Calculated properties

We ran vdW-DF-cx on the vanadium niobium oxide VNbO<sub>4</sub> (Cmmm, #65) ((010) biaxial strain, ε = +3%) and found that its density of states within about 0.2 eV of the Fermi level is 0.604 states/eV per atom, its spin polarisation near the Fermi level is 85.96 % and its largest spin moment on one atom is 1.575 μB.